First-principles data

crystal, symmetry, method, result
tetragonal ZnGa2SnP4, P-42m, r²SCAN, crystal density 4.34 g/cm³; cohesive energy of the solid 3.39 eV/atom
orthorhombic TiTaB3, Cmcm, r²SCAN, crystal density 9.02 g/cm³; energy relative to competing phases 16 meV/atom; cohesive energy of the solid 7.25 eV/atom; DOS at the Fermi level 0.15 per eV per atom
orthorhombic Lu2Hf4Ga3N3, Cmcm, r²SCAN, crystal density 11.33 g/cm³; energy relative to competing phases 73 meV/atom; cohesive energy of the solid 6.01 eV/atom; DOS at the Fermi level 0.30 per eV per atom
double perovskite NaCa2IO6, -, r²SCAN, crystal density 4.27 g/cm³; energy relative to competing phases -36 meV/atom; cohesive energy of the solid 4.34 eV/atom
Sr3Cu2Sc2O5S2, I4/mmm, r²SCAN, crystal density 4.83 g/cm³; energy relative to competing phases 44 meV/atom; cohesive energy of the solid 5.60 eV/atom
cubic Sc6Al2N, Fm-3m, r²SCAN, crystal density 3.22 g/cm³; energy relative to competing phases 50 meV/atom; cohesive energy of the solid 4.76 eV/atom; DOS at the Fermi level 0.90 per eV per atom
Ga8As7N, F-43m, r²SCAN, crystal density 5.39 g/cm³; energy relative to competing phases 135 meV/atom; cohesive energy of the solid 3.32 eV/atom; DOS at the Fermi level 0.06 per eV per atom
hexagonal Ba5Sb3Br, P63/mcm, r2SCAN+rVV10, crystal density 5.39 g/cm³; energy relative to competing phases -22 meV/atom; cohesive energy of the solid 3.91 eV/atom